Relaxed structures from a DFT study of these cases:
- Mg on Ga's site with added H near the interface of Si3N4 on the polar faces of GaN
- Mg on Ga's site near the interface of Si3N4 on the polar faces of GaN

They can include metastable forms and reference structures, such as a clean host or a free molecule. Learned potentials proposed many of the starting structures, and made any amorphous part.

A periodic cell (Ga74H22MgN146Si50), relaxed in r2SCAN:
293
Lattice="11.4786 0 0 -0.4415 11.4701 0 -0.2932 -0.2245 23.9293" pbc="T T T"
H 7.247 10.301 0.022
N 10.162 1.231 0.443
N 0.034 6.629 0.547
N 9.185 4.404 0.687
N 1.688 0.432 0.836
N 6.994 1.966 0.791
N 3.84 2.714 0.838
N 0.763 3.566 0.837
N 6.133 4.98 0.762
N 2.169 8.856 0.827
N 10.54 9.635 0.779
N 4.303 11.093 0.783
N 3.059 5.777 0.861
N 8.306 7.356 0.925
N 5.267 8.08 0.886
N 7.42 10.405 1.011
Ga 8.739 2.497 1.247
Ga 10.136 7.84 1.345
Ga 9.235 10.972 1.314
Ga 6.53 0.275 1.443
Ga 0.405 1.677 1.355
Ga 5.694 3.171 1.404
Ga 10.952 4.875 1.418
Ga 4.755 6.263 1.405
Ga 1.786 7.029 1.362
Ga 0.842 10.183 1.38
Ga 3.373 0.902 1.453
Ga 2.585 4.086 1.459
Ga 7.847 5.561 1.456
Ga 3.919 9.338 1.485
Ga 7 8.615 1.555
N 0.359 1.738 3.332
N 8.799 2.501 3.263
N 10.971 4.831 3.338
N 1.696 7.088 3.349
N 10.109 7.846 3.308
N 9.224 10.936 3.294
N 6.535 0.196 3.396
N 3.475 0.946 3.402
N 5.657 3.258 3.363
N 2.575 4 3.401
N 7.878 5.549 3.375
N 4.819 6.316 3.374
N 3.913 9.363 3.404
N 0.816 10.122 3.355
N 7.005 8.612 3.458
Ga 1.684 0.448 3.984
Ga 10.095 1.235 3.987
Ga 7.015 1.994 3.954
Ga 3.905 2.732 4.022
Ga 0.809 3.505 3.988
Ga 9.212 4.264 3.97
Ga 6.104 5.028 4.011
Ga 3.031 5.804 3.971
Ga -0.049 6.602 4.013
Ga 8.355 7.334 4.011
Ga 5.231 8.082 4.05
Ga 2.126 8.864 4.011
Ga 10.534 9.645 3.973
Ga 7.459 10.428 4
Ga 4.347 11.156 4.05
N 7.011 1.984 5.925
N 0.818 3.503 5.943
N 9.217 4.268 5.919
N 3.034 5.798 5.935
N 10.532 9.644 5.935
N 7.458 10.415 5.949
N 1.691 0.453 5.956
N 10.098 1.222 5.951
N 3.906 2.739 5.972
N 6.118 5.028 5.951
N -0.061 6.58 5.964
N 8.348 7.343 5.952
N 5.229 8.093 5.982
N 2.137 8.878 5.957
N 4.348 11.157 5.993
Ga 7.887 5.548 6.55
Ga 6.564 0.206 6.595
Ga 3.45 0.961 6.616
Ga 0.385 1.726 6.619
Ga 8.765 2.489 6.579
Ga 5.677 3.24 6.586
Ga 2.584 4.02 6.592
Ga 10.981 4.773 6.562
Ga 4.794 6.297 6.593
Ga 1.733 7.086 6.565
Ga 10.102 7.878 6.604
Ga 7.005 8.626 6.566
Ga 3.9 9.37 6.607
Ga 0.814 10.147 6.618
Ga 9.218 10.91 6.606
N 8.761 2.496 8.532
N 5.67 3.232 8.537
N 10.994 4.763 8.517
N 7.883 5.553 8.479
N 4.804 6.287 8.54
N 1.749 7.084 8.505
N 6.996 8.632 8.502
N 3.896 9.356 8.547
N 6.552 0.192 8.557
N 3.45 0.963 8.57
N 0.396 1.724 8.594
N 2.584 4.017 8.553
N 10.119 7.89 8.568
N 0.827 10.143 8.587
N 9.217 10.91 8.563
Ga -0.023 6.557 9.021
Ga 9.202 4.299 9.117
Ga 8.316 7.342 9.12
Ga 5.241 8.083 9.139
Ga 10.089 1.229 9.189
Ga 6.996 1.975 9.185
Ga 3.903 2.744 9.211
Ga 0.842 3.508 9.234
Ga 6.138 5.009 9.153
Ga 3.035 5.795 9.189
Ga 2.143 8.854 9.218
Ga 7.447 10.393 9.186
Ga 4.324 11.14 9.173
Ga 1.715 0.438 9.283
Ga 10.553 9.694 9.295
N 9.204 4.366 11.043
N 0.094 6.615 10.976
N 8.209 7.34 10.997
H -0.01 7.63 10.967
N 10.064 1.278 11.126
N 6.141 4.955 11.103
N 3.06 5.772 11.137
N 5.211 8.054 11.075
N 4.281 11.095 11.111
N 6.999 1.96 11.154
N 3.897 2.748 11.166
N 0.824 3.568 11.233
N 2.134 8.818 11.185
N 7.435 10.393 11.155
N 1.731 0.447 11.263
N 10.582 9.823 11.29
Ga 6.485 0.153 11.716
Ga 8.773 2.583 11.695
Ga 10.94 4.878 11.674
Ga 7.848 5.627 11.72
Ga 4.837 6.244 11.703
Ga 6.96 8.584 11.706
Ga 0.355 1.727 11.842
Ga 5.665 3.205 11.776
Mg 9.869 8.024 11.812
Ga 3.92 9.294 11.755
Ga 9.141 11.028 11.85
Ga 3.497 0.964 11.867
Ga 2.618 4.038 11.924
Ga 1.818 7.013 11.879
Ga 0.915 10.118 12.009
H 3.768 1.119 13.446
H 0.219 1.546 13.38
N 6.105 -0.012 13.548
N 8.946 2.957 13.549
N 10.791 5.217 13.579
N 8.068 5.774 13.638
N 5.014 6.104 13.603
N 6.981 8.285 13.607
N 9.983 7.832 13.728
N 2.953 4.278 13.798
N 1.405 7.125 13.754
N 4.052 8.683 13.75
N 9.027 -0.001 13.93
N 5.579 3.13 13.864
H -0.013 4.552 13.997
N 1.562 9.819 13.965
H 6.551 3.379 14.083
Si 9.142 4.579 14.085
H 4.259 9.621 14.13
Si 8.399 7.415 14.186
Si 5.492 7.614 14.203
Si -0.235 6.86 14.283
H 0.445 2.667 14.449
Si 4.561 4.648 14.356
Si 2.379 8.345 14.497
H 9.327 10.968 14.472
Si 5.599 1.32 14.575
Si 6.963 11.164 14.62
Si 8.835 1.713 14.708
N 0.549 3.411 15.144
N 7.256 1.369 15.277
Si 2.175 3.907 15.268
Si 0.885 10.599 15.257
N 1.512 0.807 15.507
N 10.661 10.645 15.684
N 3.365 2.734 15.847
N 9.21 4.335 15.75
N 4.654 0.453 15.903
N 10.096 1.84 15.907
N 5.677 7.648 15.914
N 8.44 7.827 15.899
N 6.589 10.168 15.935
N -0.378 6.777 16.037
N 4.713 4.825 16.088
Si 10.616 3.463 16.174
N 2.793 8.043 16.183
Si -0.11 0.804 16.288
Si 3.015 1.172 16.278
H 9.046 5.123 16.364
N 1.959 5.25 16.403
Si 7.024 8.579 16.46
Si 9.804 7.572 16.909
Si 4.364 7.926 16.912
N 1.281 10.031 16.902
Si 5.269 10.861 16.923
Si 4.539 3.332 16.98
H 6.424 2.052 17.067
Si 3.453 5.386 17.207
Si 0.507 5.745 17.165
Si -0.373 10.194 17.303
N 4.241 9.578 17.537
N 11.078 4.198 17.62
Si 2.503 9.171 17.611
N 5.696 2.352 17.721
H 6.813 6.042 17.846
N 2.591 1.345 17.927
N 10.301 8.909 17.948
N -0.152 0.313 18.009
N 9.402 6.424 18.104
N 4.064 6.691 18.109
N 6.853 0.115 18.179
N 3.5 3.993 18.2
N 7.071 8.763 18.168
H 2.045 0.604 18.339
N 0.61 6.737 18.604
H 8.736 2.132 18.665
Si 7.928 5.985 18.804
Si 2.672 2.723 18.937
Si 7.368 10.354 18.89
N 9.638 2.198 19.13
Si 10.062 3.878 19.056
Si 5.912 1.268 19.155
N 8.354 4.418 19.341
N 2.106 8.846 19.344
Si 10.358 0.678 19.425
Si 10.57 6.503 19.385
N 8.977 10.664 19.512
Si 6.5 8.119 19.732
Si 10.11 9.289 19.652
Si 4.278 6.27 19.832
N 4.977 -0.074 19.957
N 1.3 3.021 19.968
Si 1.609 7.262 19.952
N 3.815 2.292 20.121
N 10.928 4.966 20.085
N 5.43 4.895 20.172
N 2.569 5.853 20.283
N 7.499 6.855 20.258
N 9.903 7.764 20.329
N 4.893 7.916 20.284
N 6.639 9.749 20.329
N 6.4 2.466 20.373
Si 7.117 4.028 20.441
N 2.142 0.314 20.511
Si 1.127 4.646 20.617
N -0.029 9.884 20.607
Si 1.716 10.059 20.591
Si 3.776 0.733 20.799
Si 4.896 3.361 20.757
Si 4.78 9.731 20.812
N 10.988 0.931 21.14
Si 1.13 1.592 21.056
H -0.389 10.698 21.122
Si 8.695 7.368 21.479
H 0.167 8.228 21.53
N 0.708 7.364 21.572
N 3.136 9.872 21.685
Si 7.261 10.091 21.925
N 8.363 0.282 22.152
N 7.365 4.295 22.178
N 0.776 4.825 22.327
N 8.207 8.743 22.329
N 4.516 3.633 22.415
N 9.548 6.022 22.369
N 5.529 10.143 22.413
H 7.563 0.822 22.506
N 4.078 0.936 22.475
Si 9.803 1.255 22.501
N 1.675 2.296 22.54
N 10.121 3.03 22.523
H 5.498 6.117 22.563
Si -0.16 6.233 22.654
Si 8.971 4.392 22.839
Si 5.788 4.719 22.942
Si 3.428 2.402 23.047
Si 0.381 3.348 23.045
Si 4.05 10.825 22.963
H 1.933 8.628 23.734
H 10.172 9.394 23.687
H 7.958 7.287 23.844
H 5.014 7.913 23.796

A periodic cell (Ga74H22MgN146Si50), relaxed in r2SCAN:
293
Lattice="11.4786 0 0 -0.4415 11.4701 0 -0.2932 -0.2245 23.9293" pbc="T T T"
H 7.242 10.308 0.017
N 10.161 1.23 0.439
N 0.032 6.627 0.543
N 9.184 4.401 0.681
N 1.686 0.429 0.838
N 6.992 1.965 0.787
N 3.838 2.712 0.835
N 0.763 3.564 0.832
N 6.131 4.98 0.758
N 2.167 8.855 0.822
N 10.539 9.633 0.777
N 4.302 11.091 0.778
N 3.058 5.774 0.853
N 8.304 7.353 0.92
N 5.263 8.077 0.879
N 7.417 10.405 1.007
Ga 8.737 2.496 1.239
Ga 0.403 1.678 1.348
Ga 10.135 7.836 1.339
Ga 9.233 10.971 1.307
Ga 6.526 0.275 1.437
Ga 3.374 0.901 1.446
Ga 5.691 3.17 1.398
Ga 10.95 4.871 1.41
Ga 7.845 5.557 1.448
Ga 4.752 6.26 1.401
Ga 1.786 7.026 1.352
Ga 0.841 10.179 1.376
Ga 2.584 4.084 1.455
Ga 6.996 8.613 1.542
Ga 3.918 9.337 1.479
N 0.356 1.739 3.325
N 8.794 2.5 3.257
N 10.968 4.826 3.329
N 1.696 7.085 3.338
N 10.105 7.842 3.306
N 9.22 10.934 3.293
N 6.529 0.196 3.39
N 3.475 0.946 3.397
N 5.653 3.256 3.358
N 2.572 3.999 3.397
N 7.873 5.544 3.368
N 4.815 6.315 3.371
N 6.998 8.61 3.447
N 3.911 9.363 3.398
N 0.813 10.119 3.357
Ga 1.683 0.452 3.97
Ga 10.091 1.239 3.974
Ga 7.011 1.994 3.95
Ga 3.901 2.732 4.02
Ga 0.806 3.505 3.986
Ga 9.21 4.263 3.967
Ga 6.099 5.026 4.007
Ga 3.027 5.802 3.972
Ga -0.046 6.593 3.996
Ga 8.343 7.329 3.995
Ga 5.226 8.079 4.046
Ga 2.127 8.856 4.001
Ga 10.529 9.641 3.964
Ga 7.448 10.425 3.985
Ga 4.343 11.155 4.047
N 1.691 0.459 5.946
N 10.095 1.228 5.94
N 7.007 1.983 5.922
N 0.815 3.5 5.939
N 9.215 4.268 5.914
N 6.109 5.026 5.945
N 3.025 5.8 5.935
N -0.056 6.566 5.942
N 8.33 7.335 5.936
N 10.526 9.637 5.947
N 7.444 10.412 5.937
N 3.902 2.74 5.969
N 5.224 8.092 5.979
N 2.139 8.869 5.95
N 4.342 11.155 5.992
Ga 7.877 5.537 6.546
Ga 10.093 7.831 6.547
Ga 6.556 0.208 6.596
Ga 3.451 0.966 6.616
Ga 0.382 1.729 6.617
Ga 8.759 2.493 6.579
Ga 5.673 3.24 6.586
Ga 2.579 4.021 6.595
Ga 10.981 4.771 6.574
Ga 4.786 6.296 6.595
Ga 1.721 7.08 6.582
Ga 6.998 8.624 6.564
Ga 3.899 9.367 6.611
Ga 0.838 10.152 6.568
Ga 9.193 10.927 6.558
N 8.76 2.489 8.527
N 5.667 3.231 8.533
N 10.994 4.766 8.515
N 7.875 5.543 8.472
N 4.796 6.289 8.539
N 1.733 7.093 8.515
N 10.096 7.84 8.522
N 6.99 8.638 8.499
N 3.886 9.358 8.549
N 6.552 0.191 8.557
N 3.446 0.962 8.569
N 0.391 1.718 8.587
N 2.579 4.019 8.552
N 0.829 10.146 8.576
N 9.201 10.916 8.55
Ga 10.531 9.634 8.902
Ga 9.208 4.298 9.124
Ga -0.016 6.553 9.135
Ga 8.285 7.328 9.117
Ga 5.233 8.084 9.145
Ga 10.091 1.239 9.201
Ga 6.994 1.978 9.189
Ga 3.9 2.752 9.213
Ga 0.838 3.508 9.244
Ga 6.129 5.01 9.158
Ga 3.023 5.8 9.204
Ga 2.14 8.848 9.245
Ga 7.434 10.391 9.21
Ga 4.321 11.14 9.18
Ga 1.712 0.451 9.29
N 9.205 4.351 11.043
N 0.025 6.564 11.012
N 8.255 7.355 10.989
N 10.064 1.273 11.127
N 6.141 4.975 11.103
N 3.03 5.809 11.145
N 5.236 8.062 11.076
N 4.285 11.099 11.114
N 6.997 1.964 11.154
N 3.904 2.767 11.163
N 0.842 3.51 11.235
N 2.133 8.856 11.196
N 7.45 10.41 11.171
N 1.742 0.447 11.255
Ga 10.98 4.866 11.649
Mg 10.092 7.848 11.638
Ga 6.48 0.161 11.724
Ga 8.772 2.592 11.696
Ga 7.867 5.635 11.712
Ga 4.814 6.257 11.705
Ga 7.005 8.585 11.706
Ga 5.671 3.223 11.775
Ga 1.679 7.049 11.822
Ga 3.933 9.285 11.761
Ga 3.508 0.985 11.857
Ga 0.361 1.711 11.854
Ga 2.61 4.063 11.92
N 10.575 9.884 11.936
Ga 9.095 11.101 11.966
Ga 1.007 10.173 12.108
H 10.414 9.395 12.851
H 3.757 1.129 13.441
H 0.21 1.51 13.388
N 6.103 0.014 13.557
N 8.937 2.955 13.553
N 10.802 5.192 13.583
N 8.08 5.774 13.629
N 5.024 6.103 13.602
N 6.996 8.286 13.599
N 1.407 7.14 13.748
N 10.003 7.803 13.662
N 2.955 4.276 13.799
N 4.075 8.676 13.751
N 5.579 3.14 13.862
N 9.006 0.029 13.969
H -0.009 4.528 14.002
N 1.641 9.837 14.008
H 6.551 3.388 14.082
Si 9.156 4.58 14.077
H 4.274 9.612 14.135
Si 8.423 7.419 14.15
Si 5.513 7.609 14.197
Si -0.223 6.841 14.267
Si 4.562 4.653 14.355
H 0.453 2.655 14.459
Si 2.404 8.329 14.497
H 9.314 10.998 14.5
Si 5.587 1.342 14.585
Si 6.946 11.191 14.643
Si 8.817 1.738 14.735
N 0.559 3.393 15.159
N 7.237 1.391 15.305
Si 2.181 3.904 15.268
Si 0.916 10.599 15.279
N 1.521 0.809 15.517
N 9.21 4.327 15.746
N 10.681 10.638 15.68
N 3.376 2.734 15.848
N 4.652 0.452 15.913
N 10.094 1.839 15.919
N 5.696 7.646 15.911
N 8.464 7.848 15.871
N 6.586 10.172 15.937
N -0.375 6.776 16.028
N 4.715 4.829 16.089
Si 10.62 3.461 16.177
N 2.81 8.031 16.188
Si -0.105 0.802 16.284
Si 3.022 1.175 16.287
H 9.043 5.114 16.358
N 1.96 5.248 16.403
Si 7.041 8.582 16.447
Si 9.81 7.574 16.896
Si 4.383 7.921 16.911
N 1.294 10.028 16.919
Si 5.268 10.859 16.928
Si 4.545 3.338 16.984
H 6.422 2.052 17.066
Si 3.455 5.39 17.205
Si 0.508 5.747 17.159
Si -0.364 10.191 17.305
N 4.252 9.571 17.544
N 11.078 4.202 17.621
Si 2.516 9.158 17.614
N 5.699 2.355 17.726
H 6.813 6.041 17.842
N 2.592 1.35 17.933
N 10.306 8.907 17.945
N -0.149 0.311 18.006
N 9.402 6.428 18.095
N 4.074 6.689 18.11
N 6.859 0.115 18.18
N 3.503 3.997 18.202
N 7.085 8.762 18.16
H 2.037 0.612 18.339
H 8.748 2.132 18.644
N 0.612 6.737 18.601
Si 7.931 5.985 18.797
Si 2.673 2.729 18.938
Si 7.374 10.352 18.886
N 9.64 2.198 19.128
Si 10.064 3.879 19.055
Si 5.921 1.268 19.154
N 8.356 4.418 19.338
N 2.115 8.839 19.348
Si 10.361 0.677 19.42
Si 10.57 6.504 19.377
N 8.981 10.662 19.51
Si 10.114 9.287 19.647
Si 6.505 8.118 19.724
Si 4.281 6.269 19.831
N 4.98 -0.071 19.956
N 1.297 3.021 19.965
Si 1.611 7.259 19.951
N 3.808 2.297 20.129
N 10.928 4.969 20.083
N 5.433 4.894 20.174
N 2.571 5.851 20.282
N 7.502 6.854 20.252
N 9.905 7.763 20.325
N 4.898 7.916 20.283
N 6.641 9.747 20.323
N 6.401 2.466 20.374
Si 7.117 4.03 20.436
N 2.144 0.311 20.511
Si 1.126 4.647 20.614
N -0.025 9.881 20.603
Si 1.72 10.056 20.588
Si 3.777 0.736 20.795
Si 4.897 3.361 20.757
Si 4.784 9.729 20.807
N 10.99 0.93 21.136
Si 1.131 1.591 21.052
H -0.385 10.696 21.116
Si 8.697 7.367 21.473
H 0.168 8.228 21.529
N 0.71 7.364 21.573
N 3.14 9.87 21.683
Si 7.263 10.089 21.919
N 8.364 0.281 22.146
N 7.365 4.296 22.175
N 0.776 4.824 22.324
N 8.209 8.741 22.327
N 4.517 3.634 22.415
N 9.548 6.022 22.367
N 5.533 10.143 22.41
H 7.563 0.822 22.492
N 4.079 0.935 22.473
Si 9.805 1.254 22.493
N 1.675 2.294 22.537
N 10.122 3.029 22.518
H 5.498 6.119 22.563
Si -0.161 6.232 22.648
Si 8.97 4.392 22.833
Si 5.788 4.72 22.937
Si 3.428 2.402 23.042
Si 0.381 3.347 23.039
Si 4.052 10.824 22.957
H 1.93 8.631 23.729
H 10.172 9.391 23.685
H 7.96 7.284 23.838
H 5.007 7.908 23.788

A periodic cell (Ga74H22MgN146Si50), relaxed in r2SCAN:
293
Lattice="11.4786 0 0 -0.4415 11.4701 0 -0.2932 -0.2245 23.9293" pbc="T T T"
H 7.258 10.293 0.021
N 10.163 1.232 0.443
N 0.036 6.63 0.546
N 9.185 4.405 0.688
N 1.689 0.434 0.839
N 6.997 1.968 0.79
N 3.84 2.717 0.838
N 0.764 3.569 0.837
N 6.134 4.982 0.763
N 2.172 8.858 0.828
N 10.543 9.636 0.779
N 4.304 11.094 0.782
N 3.06 5.779 0.86
N 8.309 7.356 0.926
N 5.271 8.08 0.89
N 7.423 10.404 1.01
Ga 8.741 2.501 1.249
Ga 10.139 7.841 1.346
Ga 9.238 10.973 1.314
Ga 6.535 0.275 1.439
Ga 0.406 1.681 1.355
Ga 5.695 3.172 1.405
Ga 10.953 4.877 1.42
Ga 4.755 6.263 1.409
Ga 1.788 7.031 1.364
Ga 0.845 10.184 1.382
Ga 3.375 0.905 1.451
Ga 2.586 4.089 1.462
Ga 7.849 5.562 1.46
Ga 3.922 9.339 1.487
Ga 7.005 8.615 1.557
N 0.361 1.747 3.331
N 8.804 2.507 3.264
N 10.975 4.837 3.339
N 10.115 7.847 3.307
N 9.229 10.939 3.292
N 6.543 0.199 3.391
N 3.481 0.953 3.398
N 5.661 3.262 3.364
N 2.577 4.005 3.405
N 7.883 5.553 3.38
N 4.822 6.317 3.378
N 1.7 7.091 3.35
N 3.919 9.366 3.406
N 0.821 10.125 3.357
N 7.013 8.613 3.46
Ga 1.688 0.457 3.975
Ga 10.099 1.239 3.986
Ga 7.021 1.998 3.953
Ga 3.908 2.738 4.024
Ga 0.81 3.513 3.995
Ga 9.219 4.269 3.979
Ga 6.11 5.031 4.015
Ga 3.033 5.809 3.98
Ga -0.045 6.606 4.018
Ga 8.364 7.337 4.019
Ga 5.24 8.082 4.048
Ga 2.13 8.865 4.014
Ga 10.535 9.646 3.972
Ga 7.464 10.43 4
Ga 4.354 11.163 4.042
N 1.697 0.47 5.943
N 10.103 1.225 5.949
N 7.019 1.99 5.922
N 9.229 4.276 5.928
N 3.035 5.806 5.946
N 10.531 9.643 5.931
N 7.464 10.417 5.949
N 3.913 2.747 5.975
N 0.82 3.516 5.951
N 6.126 5.034 5.955
N -0.052 6.587 5.966
N 8.364 7.347 5.96
N 5.243 8.091 5.979
N 2.143 8.882 5.965
N 4.357 11.168 5.983
Ga 6.573 0.212 6.591
Ga 3.456 0.966 6.608
Ga 0.387 1.737 6.616
Ga 8.774 2.495 6.579
Ga 5.687 3.245 6.585
Ga 2.587 4.025 6.598
Ga 10.991 4.793 6.592
Ga 7.898 5.554 6.558
Ga 4.798 6.299 6.597
Ga 1.727 7.088 6.586
Ga 10.121 7.878 6.629
Ga 7.02 8.626 6.57
Ga 3.921 9.377 6.58
Ga 0.808 10.167 6.59
Ga 9.224 10.913 6.607
N 8.77 2.5 8.529
N 5.683 3.235 8.535
N 11.01 4.793 8.543
N 7.894 5.56 8.486
N 4.805 6.284 8.548
N 1.753 7.109 8.535
N 7.011 8.628 8.506
N 3.934 9.368 8.517
N 0.817 10.18 8.549
N 6.563 0.196 8.553
N 3.46 0.965 8.564
N 0.396 1.735 8.588
N 2.59 4.021 8.563
N 10.143 7.898 8.589
N 9.222 10.913 8.562
Ga 9.217 4.303 9.12
Ga 8.342 7.347 9.137
Ga 5.256 8.08 9.132
Ga 2.162 8.918 9.096
Ga 10.092 1.23 9.191
Ga 7.009 1.977 9.183
Ga 3.918 2.745 9.197
Ga 0.842 3.514 9.241
Ga 6.152 5.012 9.155
Ga 3.032 5.805 9.196
Ga -0.003 6.589 9.172
Ga 7.457 10.392 9.183
Ga 4.339 11.146 9.165
Ga 1.715 0.459 9.273
Ga 10.563 9.702 9.303
N 9.195 4.331 11.045
N 8.288 7.346 11.016
N 10.057 1.263 11.127
N 6.162 4.953 11.106
N 0.077 6.549 11.081
N 5.233 8.031 11.07
H 1.557 8.181 11.146
N 2.133 9.018 11.075
N 4.283 11.059 11.105
N 7.001 1.939 11.152
N 3.942 2.705 11.153
N 0.842 3.505 11.247
N 3.082 5.715 11.153
N 7.433 10.384 11.15
N 1.74 0.48 11.255
N 10.588 9.844 11.294
Ga 6.485 0.134 11.713
Ga 8.77 2.562 11.7
Ga 10.938 4.83 11.656
Ga 7.881 5.633 11.716
Ga 4.855 6.23 11.707
Mg 10.127 7.908 11.715
Ga 7.013 8.566 11.698
Ga 5.695 3.2 11.774
Ga 3.946 9.257 11.752
Ga 9.138 11.003 11.846
Ga 3.516 0.933 11.858
Ga 0.34 1.708 11.851
Ga 2.65 3.918 11.912
Ga 0.872 10.208 12.019
Ga 1.678 6.517 12.085
H 3.76 1.104 13.439
H 0.197 1.494 13.388
N 6.094 -0.021 13.545
N 8.931 2.948 13.554
N 10.78 5.195 13.598
N 8.067 5.776 13.639
N 5.002 6.098 13.606
N 6.974 8.284 13.599
N 9.988 7.839 13.696
N 4.042 8.673 13.734
N 2.931 4.277 13.788
N 1.389 7.101 13.816
N 9.016 -0.009 13.931
N 5.568 3.125 13.864
H -0.036 4.531 14.029
N 1.547 9.806 13.956
H 6.538 3.378 14.092
Si 9.129 4.572 14.089
H 4.252 9.614 14.107
Si 8.409 7.427 14.156
Si 5.496 7.605 14.198
Si -0.281 6.849 14.302
Si 4.551 4.641 14.355
H 0.433 2.649 14.458
Si 2.38 8.345 14.495
H 9.315 10.956 14.47
Si 5.594 1.312 14.574
Si 6.954 11.155 14.616
Si 8.825 1.702 14.709
N 0.539 3.388 15.157
N 7.244 1.359 15.276
Si 2.161 3.896 15.27
Si 0.876 10.586 15.257
N 1.508 0.794 15.504
N 10.655 10.636 15.685
N 3.356 2.729 15.839
N 9.19 4.321 15.757
N 4.645 0.447 15.901
N 10.083 1.828 15.912
N 5.673 7.645 15.909
N 8.44 7.834 15.883
N 6.58 10.163 15.933
N -0.4 6.772 16.048
N 4.698 4.822 16.084
Si 10.599 3.451 16.18
N 2.794 8.044 16.177
Si -0.117 0.796 16.286
Si 3.009 1.166 16.275
H 9.031 5.112 16.367
N 1.944 5.246 16.398
Si 7.023 8.575 16.453
Si 9.785 7.573 16.913
Si 4.363 7.924 16.91
N 1.274 10.019 16.899
Si 5.264 10.857 16.921
Si 4.527 3.329 16.977
H 6.414 2.05 17.064
Si 3.44 5.384 17.204
Si 0.493 5.739 17.168
Si -0.379 10.188 17.305
N 4.238 9.574 17.539
N 11.066 4.195 17.622
Si 2.5 9.167 17.612
N 5.685 2.35 17.718
N 2.584 1.344 17.924
H 6.801 6.039 17.852
N -0.154 0.308 18.009
N 10.292 8.906 17.952
N 9.388 6.424 18.108
N 4.054 6.689 18.104
N 6.848 0.113 18.176
N 3.488 3.99 18.195
N 7.069 8.76 18.164
H 2.036 0.603 18.337
N 0.601 6.734 18.604
H 8.734 2.128 18.657
Si 7.917 5.981 18.809
Si 2.663 2.721 18.936
Si 7.363 10.352 18.887
N 9.633 2.195 19.129
Si 10.053 3.876 19.059
Si 5.906 1.266 19.153
N 8.347 4.414 19.343
N 2.1 8.843 19.343
Si 10.354 0.676 19.425
Si 10.56 6.502 19.386
N 8.971 10.663 19.512
Si 6.496 8.117 19.73
Si 10.104 9.288 19.655
Si 4.271 6.268 19.83
N 4.97 -0.074 19.955
N 1.292 3.019 19.966
Si 1.602 7.26 19.951
N 3.806 2.292 20.12
N 10.921 4.965 20.085
N 5.423 4.894 20.168
N 2.563 5.851 20.279
N 7.492 6.854 20.262
N 9.897 7.764 20.331
N 4.887 7.915 20.279
N 6.633 9.748 20.326
N 6.392 2.463 20.371
Si 7.111 4.024 20.443
N 2.136 0.313 20.51
Si 1.119 4.645 20.616
N -0.034 9.883 20.608
Si 1.711 10.058 20.591
Si 3.77 0.733 20.798
Si 4.889 3.361 20.755
Si 4.775 9.73 20.809
N 10.984 0.93 21.14
Si 1.124 1.591 21.057
H -0.394 10.697 21.123
Si 8.69 7.368 21.481
H 0.163 8.228 21.53
N 0.704 7.364 21.571
N 3.132 9.872 21.683
Si 7.255 10.092 21.923
N 8.358 0.283 22.152
N 7.362 4.293 22.178
N 0.773 4.825 22.326
N 8.201 8.745 22.328
N 4.514 3.634 22.414
N 9.545 6.023 22.371
N 5.525 10.143 22.41
H 7.56 0.822 22.508
N 4.074 0.936 22.474
Si 9.8 1.256 22.502
N 1.672 2.296 22.539
N 10.119 3.03 22.523
H 5.495 6.116 22.563
Si -0.163 6.234 22.655
Si 8.968 4.392 22.84
Si 5.786 4.719 22.943
Si 3.426 2.403 23.047
Si 0.379 3.349 23.045
Si 4.047 10.825 22.962
H 1.936 8.63 23.735
H 10.179 9.396 23.687
H 7.96 7.285 23.845
H 5.018 7.912 23.8
